Simulation summary

Q: What does r²SCAN give for Sc5Si2Sn2 in Cmce, No. 64?
A: The elastic tensor component C44 is 37.1 GPa, the elastic tensor component C55 is 44.4 GPa and the elastic tensor component C66 is 23.1 GPa.

Task: estimate the r²SCAN result for H2I2O3Pb3 in C2/m, No. 12.
Answer: elastic tensor component C11 17.6 GPa, elastic tensor component C12 12.4 GPa, elastic tensor component C13 8.8 GPa, elastic tensor component C22 58.5 GPa, elastic tensor component C23 10.8 GPa and elastic tensor component C33 24.4 GPa